Simulation summary

B3LYP-D4/C-PCM with no outer waters predicts that aqueous [Co(C8H4O4)(H2O)5] (octahedral, quartet, ligand bound by 1 carboxyl O; ligand, in any protonation state: phthalate) has a bond distance between the cobalt centre and the carboxyl O donor atom of 2.044 Å, a min. Co–water bond length of 2.117 Å and a length of the longest cobalt–water bond of 2.155 Å.